Crystal & System & Functional & Remark & Result \\
\hline
interstitial O in non-crystalline InGaZnO$_4$ & mean of the values at the individual sites & DD-PBE0 + transition-state theory with r2SCAN prefactors & a learned potential made the glass; not checked against measurements; it may sooner change its charge at some sites; a lower hop is often missed & log10 of the excess O²⁻ hopping rate in s⁻¹ over the lowest barrier, charge state -2, at 100 °C 0.4; log10 of the excess O²⁻ hopping rate in s⁻¹ over the lowest barrier, charge state -2, at 250 °C 4.0; log10 of the excess O²⁻ hopping rate in s⁻¹ over the lowest barrier, charge state -2, at 400 °C 6.1 \\
an O vacancy in amorphous Al-Sn-Zn oxide (Al:Sn:Zn = 1:2:4) & mean over sites & HISS + transition-state theory with r2SCAN prefactors & a learned potential made the glass; not checked against measurements & log10 vacancy hopping rate [s⁻¹], lowest-E$_a$ jump, charge +2, 100 °C 2.8; log10 vacancy hopping rate [s⁻¹], lowest-E$_a$ jump, charge +2, 250 °C 5.8; log10 vacancy hopping rate [s⁻¹], lowest-E$_a$ jump, charge +2, 400 °C 7.4 \\
interstitial F in amorphous In-Ga-Zn oxide (In:Ga:Zn = 1:4:1) & mean over sites & HSE06 (relaxed in HSE06) + transition-state theory with r2SCAN prefactors & a learned potential made the glass; not checked against measurements; a lower hop is often missed; one hop doesn't show how mobile it is & log10 Γ for the lowest-barrier hop of F to another site, Γ in s⁻¹, q = -1, 100 °C -2.0; log10 Γ for the lowest-barrier hop of F to another site, Γ in s⁻¹, q = -1, 250 °C 2.3; log10 Γ for the lowest-barrier hop of F to another site, Γ in s⁻¹, q = -1, 400 °C 4.7 \\
interstitial O$_2$ molecule in 4:1:1 amorphous In-Ga-Zn oxide (ratio In:Ga:Zn) & mean over near-void sites & r2SCAN + transition-state theory & a learned potential made the glass; not checked against measurements; it may sooner change its charge at most sites; a lower hop is often missed; one hop doesn't show how mobile it is & log10 of the lowest-barrier hop rate per second for O$_2$ migration, charge 0, at 100 °C -11.3; log10 of the lowest-barrier hop rate per second for O$_2$ migration, charge 0, at 250 °C -4.6; log10 of the lowest-barrier hop rate per second for O$_2$ migration, charge 0, at 400 °C -0.9 \\
interstitial O in a non-crystalline In-Ga-Zn mixed oxide (In:Ga:Zn = 1:2:1 by moles of metal) & mean of the values at the individual sites & HSE06 (relaxed in HSE06) + transition-state theory with r2SCAN prefactors & a learned potential made the glass; not checked against measurements; it may sooner change its charge at some sites; a lower hop is often missed & log10 of the excess O²⁻ hopping rate in s⁻¹ over the lowest barrier, charge state -2, at 100 °C 1.1; log10 of the excess O²⁻ hopping rate in s⁻¹ over the lowest barrier, charge state -2, at 250 °C 4.6; log10 of the excess O²⁻ hopping rate in s⁻¹ over the lowest barrier, charge state -2, at 400 °C 6.5 \\
O vacancy capturing one H in amorphous In-Sn-O (In:Sn = 9:1) & mean of the values at the individual sites & HSE06 + transition-state theory with r2SCAN prefactors & a learned potential made the glass; not checked against measurements; in r2SCAN it would probably ionise first at most sites & log₁₀ Γ (Γ in s⁻¹), minimum-barrier H hop between metal sites, charge +1, T = 100 °C -5.9; log₁₀ Γ (Γ in s⁻¹), minimum-barrier H hop between metal sites, charge +1, T = 250 °C -0.5; log₁₀ Γ (Γ in s⁻¹), minimum-barrier H hop between metal sites, charge +1, T = 400 °C 2.5 \\
oxygen vacancy in amorphous indium–gallium oxide (In:Ga atomic ratio 2:1) & mean of the values at the individual sites & HSE06 + transition-state theory with r2SCAN prefactors & a learned potential made the glass; not checked against measurements; leaves out hops that are too fast for the theory, which lowers the mean & log10 vacancy hopping rate [s⁻¹], lowest-E$_a$ jump, charge +2, 100 °C 5.1 \\